Calculated properties

According to HSE06, Na₂Pb₃ZrS₆ [#12] has a calculated band gap of 2.00 eV.
According to HSE06, FrTiTe₂ [#15] has a calculated band gap of 1.87 eV.
According to HSE06, AgCuF₅ [#2] has a calculated band gap of 2.05 eV.
According to HSE06, C₁₈H₁₅N₅O [#2] has a calculated band gap of 3.35 eV.
According to HSE06, C₁₁H₁₂O₆ [#2] has a calculated band gap of 4.03 eV.
According to HSE06, Ca3Fe6Sn2O16 [Pm] has a calculated band gap of 2.50 eV.
According to HSE06, Cr2SeSBr2 [Pmm2] has a calculated band gap of 1.36 eV.
According to HSE06, pentavanadium octasulfide [#2] has a calculated band gap of 0.29 eV.
At the HSE06 level, NaBa₃US₆ [#167] shows a calculated band gap of 2.72 eV.
At the r2SCAN level, Cu₃Te₂Se [#44] shows a calculated band gap of 0.00 eV.
At the r2SCAN level, HfPtAl [#189] shows a calculated band gap of 0.00 eV.
At the HSE06 level, lithium indium double tungstate [#15] shows a calculated band gap of 4.62 eV.